| Compound | Symmetry | Case | Method | Remark | Net moment [μB/atom] |
|---|---|---|---|---|---|
| BaOsF6 | R-3m | - | rMS-RPBEl | - | 0.25 |
| Nb4Ti4Ru4Al3Ga | P-43m | - | r2SCAN | - | 0.50 |
| NiFe3O6 | Cmmm | - | PBEsol | not the ground state; doubtful: the cells may be in different spin or electronic states, so their differences needn't come from the stated change | 0.45 |
| anti-ThCr2Si2-type Gd2BiO2 | - | +1% biaxial strain in the (001) plane | HSE12s | - | 2.81 |
| TaFeCo4 | F-43m, No. 216 | - | HISS | - | 1.54 |
| BaIrGeO6 | P312, No. 149 | - | PBEsol+SOC | - | 0.16 |
| Tl4MnSnF12 | R-3m, No. 166 | at 6 GPa | PBEsol+U | - | 0.17 |
| Fe2Ga2Se5 | P-3m1 | - | PBEsol+SOC | not the ground state | 0.81 |